crystal & symmetry & functional & result \\
\hline
La8P3OSe4 & R-3m & r2SCAN+rVV10 & ε_1 at 633 nm 2.4; imaginary part of the dielectric function at 633 nm 1.5 \\
TiPtIn2 & Cmcm & r²SCAN & 5p orbital population per In atom (occupied states) 2.3; occupied In 5p band center relative to the Fermi level -3.64 eV \\